Calculated properties

crystal  case  theory  remark  bond dissociation energy (BDE) at 0 K [eV]
Br atom loss from gaseous SiOClBr to form SiOCl  -  r2SCAN-D4//ωB97X-D3(BJ)  not checked against measurements  3.56
gas-phase dissociation SiMe2(OEt)2 → SiMe(OEt)2 + CH3  -  ωB97M-V//ωB97X-D3(BJ)  not checked against measurements  4.15
gas-phase dissociation i-C3F7I → CF3CICF3 + F  parent molecule: heptafluoro-2-iodopropane  ωB97M-V//ωB97X-D3(BJ)  not checked against measurements  4.45
gas-phase dissociation SnCl(OEt) → Sn(OEt) + Cl  -  r2SCAN-D4//ωB97X-D3(BJ)  not checked against measurements  4.21
gas-phase dissociation ZrCp → Zr + Cp  -  CCSD(T)//ωB97X-D3(BJ)  not checked against measurements; a ground state's spin is unsure; an atom's spin-orbit lowering may be too small  4.03
Cl atom loss from gaseous CClI to form CI  -  PBE0-D3(BJ)//ωB97X-D3(BJ)  not checked against measurements  3.45
gas-phase dissociation SbMe2 → SbMe + CH3  -  PBE0-D3(BJ)//ωB97X-D3(BJ)  not checked against measurements  2.26
O atom loss from gaseous Rh(O)H to form RhH  -  B2GP-PLYP-D3(BJ)//ωB97X-D3(BJ)  not checked against measurements  3.98